DFT results

fluorinated monoclinic HfO₂(1̄11) surface (18.3 F/nm²), O atom (bonded to O and 3 Hf of the surface) of adsorbed atomic O, coverage 0.76 per nm² by r²SCAN ΔSCF on r²SCAN+rVV10 geometries (remark: its lab check passed, but had no case like this; the surface is metastable, as it has a lower form; a bond of the surface opens; less sure, as electrons probably drifted into a level that the hole pulls down) -> binding energy Eb of the oxygen 1s level with respect to the vacuum level of the surface without adsorbates (calibrated to one measured line) 540.37 eV, EB(O 1s) − EB(substrate O 1s) 2.53 eV, screening component of the substrate-referenced oxygen 1s binding-energy shift -0.05 eV